orthorhombic zirconium disilicide (No. 63), B dopant on a Si site (BSi), Wyckoff 4c site of Si, shortest interatomic distance 2.60 Å (to Si)
functional: RPBE
remark: not checked against measurements
formation energy relative to the most stable B site in the extreme Si-rich limit, where a native defect has zero formation energy: 1.36 eV